DFT results

When Ru substituting for Si at the Σ9 (221)[1-10] symmetric tilt grain boundary in fluorite CoSi2 (1 solute atom per 1.27 nm²) is calculated with RPBE (remark: not checked against measurements; the solute relaxes over 1 Å off that site), the solute binding energy at the most stable site relative to a substitutional site in bulk CoSi2, negative if bound is -1.26 eV.